Computed values

Cu (Fm3̄m, no. 225), ordered alloy with selenium at a site fraction x = 1/16 on the copper sublattice, charge-neutral Cu₁₅Se supercell (Im-3m) under uniaxial tensile stress along [110]
functional: r²SCAN
transverse strain (along [001], at 8.8% tensile strain): -8.3 %
transverse strain (along [001], at 9.4% tensile strain): -9.0 %
transverse strain (along [001], at 10% tensile strain): -9.7 %

amorphous oxide with a metal composition of In:Ga:Zn = 2:1:1, Zn atom (bonded to 5 O; 2.20 Å from the defect) at an O vacancy (charge 0; the missing O was bonded to 2 In, 1 Ga and 1 Zn; nearest metals Ga at 2.2 Å, Zn at 2.2 Å, In at 2.3 Å, In at 2.6 Å and In at 3.0 Å)
functional: LAK on r2SCAN geometries
remark: such values missed their lab check; a learned potential made the glass; includes a lasting rearrangement of the glass
quadrupole coupling C_Q of ⁶⁷Zn: 26.6 MHz

SiO₂/Si₀.₇₅Ge₀.₂₅(110) system with the in-plane lattice parameter fixed to that of Si, added O atom (bonded to 1 H at 0.97 Å and 1 Si at 1.60 Å with an angle of 120°; 4.8 Å into the amorphous SiO2 from the interface) at a Si dangling bond (backed by three O) with added OH (charge 0; 4.5 Å into the amorphous SiO2 from the interface) in a stack
functional: HSE06 ΔSCF
remark: atoms' shifts narrowly missed their lab check; one small model of the interface
core-level O 1s binding-energy shift (relative to the mean line inside the amorphous SiO2 without the defect): -0.38 eV

Si, substitutional gold dopant neighboring a substitutional indium dopant, minimum-energy configuration at every charge state
functional: HSE06
lowest principal value of the elastic dipole (positive if it expands the crystal) (charge -1, Fermi level at the valence band top): -0.5 eV
middle principal value of the elastic dipole (positive if it expands the crystal) (charge -1, Fermi level at the valence band top): 9.0 eV
highest principal value of the elastic dipole (positive if it expands the crystal) (charge -1, Fermi level at the valence band top): 17.5 eV

monoclinic HfO2 (P21/c), Sc on Hf's site next to interstitial Li, charge +1, spin 1/2, about C1 symmetry, nucleus: O with 1 Li at 2.07 Å, 2 Hf at 2.08 to 2.16 Å and 1 Sc at 2.10 Å, 2.62 Å from the atom with the most spin
functional: HSE06
principal ¹⁷O hyperfine value (smallest in size): -1.75 MHz
principal ¹⁷O hyperfine value (middle in size): -2.07 MHz
principal ¹⁷O hyperfine value (largest in size): -43.5 MHz
core-polarization part of the isotropic ¹⁷O hyperfine coupling: 11.6 MHz

transition state of the gas-phase protolysis Pt(acac)2 + (CH3)2NNH2 → Pt(CH3N(CH3)NH)(acac) + Hacac, singlet path; Hacac: acetylacetone (enol), acac: acetylacetonate
functional: ωB97X-D3(BJ)
Pt-O distance (breaking bond): 2.03 Å
Pt-O Mayer bond order (breaking bond): 0.46
H-N distance (breaking bond): 2.09 Å
H-N Mayer bond order (breaking bond): 0.05
Pt-N distance (forming bond): 2.00 Å
Pt-N Mayer bond order (forming bond): 0.93

aqueous cleavage of the Sn-O bond of Sn(OH)3-OIn(OH)2(H2O) (a cluster model of an oxide of In, Ga, Zn or Sn, such as IGZO or ITO) by acid hydrolysis with H3O⁺, explicit solvation by 3 extra waters, 1 molar etchant, hydrolytic mechanism
functional: r2SCAN-D4/SMD//B3LYP-D4
remark: this method missed its lab check; includes the metal's uptake of water; the metal may hold too few waters; forms with a further bridge, which can be much lower, were left out
Gibbs energy of the reactant complex relative to the separated reactants (25 °C): -131.2 kJ/mol
Gibbs energy of the transition state relative to the separated reactants (Sn-O breaks and H transfer, 25 °C): -81.0 kJ/mol
Gibbs energy of the product complex relative to the separated reactants (25 °C): -102.2 kJ/mol

MoP (P-6m2), Ca on Mo's site
functional: optB86b-vdW on r2SCAN geometries
remark: not checked against measurements
solution energy (against bulk Ca and bulk Mo): 1.35 eV

θ-Al₂O₃ (C2/m, no. 12), hafnium-for-aluminum substitution neighboring an aluminum vacancy, minimum-energy configuration at every charge state
functional: HSE06
remark: the supercell may bias an open shell's anisotropy; not checked against measurements
slope of the formation energy with tensile biaxial strain in the (001) plane (charge -1, Fermi level at the valence band top): 4 meV/%
slope of the formation energy with tensile strain under uniaxial stress along [100] (charge -1, Fermi level at the valence band top): -86 meV/%

diamond (C), tin-vacancy complex, charge +1, spin 1/2, about C2h symmetry, nucleus: Sn with 6 C at 2.09 to 2.10 Å, part of the defect, 2.09 Å from the atom with the most spin
functional: HSE06
remark: the isotropic part lacks core polarization
isotropic ¹¹⁹Sn hyperfine coupling a: 1141 MHz
axial ¹¹⁹Sn hyperfine coupling b (A∥ = a + 2b): -18.8 MHz

wurtzite GaN (P63mc), Os on Ga's site, charge 0, spin 1/2, about Cs symmetry, nucleus: Ga with 4 N at 1.92 to 1.95 Å, 3.36 Å from the atom with the most spin, mean of 2 alike
functional: DD-PBE0 on HSE06 geometries
quadrupole coupling eQVzz/h of ⁶⁹Ga: -3.97 MHz
net spin on the atom (in its Voronoi cell): 0.018 electrons

2H-stacked MoTe₂ (P63/mmc) in which fluorine substitutes for 1% of the tellurium atoms (impurity density 2.6×10²⁰ cm⁻³), bulk layered crystal, periodic array of neutral dopants, at the undoped r2SCAN+rVV10 lattice, site symmetry m
functional: r2SCAN+rVV10
remark: not checked against measurements; another form is close in energy, and other methods may prefer it
mean linear lattice strain if the cell were freed: -0.069 %
lattice strain along c if the cell were freed: 0.054 %
lattice strain perpendicular to c if the cell were freed: -0.131 %
linear lattice strain per dopant density: -2.67 Å³
calculated change in the band gap from the dopants' lattice strain alone: 0.006 eV

the aqueous cleavage of the Ge-O bond of Ge(OH)3-OH by F⁻, 3 further explicit waters, etchant at 1 mol/L, associative path
functional: PBE0-D3(BJ)/SMD//B3LYP-D4
remark: this method missed its lab check
log10 of the Eyring rate per bond in s⁻¹ (25 °C, 1 mol/L of etchant): 1.4

initially adsorbate-free 4H-SiC(112̄0) bearing 0.9 adsorbed HF per nm², surface unit cell of 1.07 nm²
functional: r2SCAN+rVV10
remark: from a provisional projection
mean F-Si ICOHP (added F bonded to 1 Si): -8.75 eV
mean F-Si bond order ICOBI (added F bonded to 1 Si): 0.67

N vacancy with added O near the interface of SiO2 on Si3N4 (model 2), d_int = 0.0 Å (in a-Si₃N₄, from interface #1)
functional: TASK
remark: one site in one model; shallow levels aren't counted
stable charge with the Fermi level at the VBM of amorphous Si3N4: 1 e
stable charge with the Fermi level at the CBM of amorphous Si3N4: -1 e

amorphous InZnO_x (In/Zn = 1/5), Zn atom (bonded to 5 O; 3.38 Å from the defect) at an O vacancy (charge 0; the missing O was bonded to 2 In and 2 Zn; nearest metals In at 1.5 Å, Zn at 2.0 Å, In at 2.5 Å, Zn at 2.5 Å and Zn at 3.3 Å)
functional: HSE06 on r2SCAN geometries
remark: such values missed their lab check; a learned potential made the glass; includes a lasting rearrangement of the glass
quadrupole coupling C_Q of ⁶⁷Zn: -21.7 MHz

rutile GeO₂ (P4₂/mnm, no. 136), nitrogen-for-oxygen substitution neighboring an oxygen vacancy, charge 0, spin 1/2, about C2v symmetry, nucleus: O with 3 Ge at 1.88 to 1.92 Å, 3.52 Å from the atom with the most spin, mean of 2 alike
functional: DD-PBE0 on HSE06 geometries
remark: this charge is never the stable one
isotropic ¹⁷O hyperfine coupling a: -29.4 MHz
axial ¹⁷O hyperfine coupling b (A∥ = a + 2b): -2.72 MHz
quadrupole coupling eQVzz/h of ¹⁷O: 8.55 MHz
net spin on the atom (in its Voronoi cell): 0.021 electrons

the gas-phase reaction Ga(OAc)3 → Ga(OAc)2 + OAc
functional: a collision-limit estimate on PBE0-D3(BJ)
remark: not checked against measurements
log10 of an upper bound on the high-pressure rate constant in s⁻¹ (200 °C): -26.0
log10 of an upper bound on the high-pressure rate constant in s⁻¹ (300 °C): -17.9
log10 of an upper bound on the high-pressure rate constant in s⁻¹ (400 °C): -12.1

GaSb, beryllium-for-gallium substitution neighboring an antimony vacancy, charge 0, Cs symmetry, local vibrational mode: the 3rd highest of 3
functional: RPBE at r2SCAN's lattice
harmonic wavenumber (64-site cell, one k-point): 248 cm-1

decomposition of CH₃CCH* into CH₂CCH* and H* over the Mo/Si-terminated (110) facet of MoSi₂ in its tetragonal phase
functional: rev-vdW-DF2
remark: not checked against measurements
reaction energy (each species adsorbed separately): 0.54 eV

isolated Sn adatom on an unsupported 1T-PtSe₂ monolayer
functional: dielectric-dependent range-separated hybrid r2SCAN
most stable charge with Fermi level in mid gap: 0.00 e
highest stable charge: 2 e
lowest stable charge: -1 e

ceria (CeO2) (Fm-3m), interstitial Ni
functional: r²SCAN
remark: a lower state may be missing
unpaired electrons (charge +6): 0.0
unpaired electrons (charge +4): 0.0
unpaired electrons (charge +2): 2
unpaired electrons (charge +1): 1
unpaired electrons (charge 0): 0.0

Al at one N site 4.3 Å deep in the TiN(100) slab
functional: r2SCAN+rVV10 on rescaled rev-vdW-DF2 geometries
remark: the same calculation in rev-vdW-DF2 missed its lab check on pure metals; run without spin, though it may be magnetic
substitution energy (Al taken from solid Al, N returned to gaseous NH3 minus 3/2 H2): 8.60 eV

Nb3Al (Pm-3n), free-standing 0.58 nm diameter [110] nanowire, 11 atoms per repeat, as Al3Nb8
functional: RPBE on rescaled r2SCAN geometries
remark: this method missed its lab check on elements' work functions; partly reconstructed from the ideal cut
work function: 3.49 eV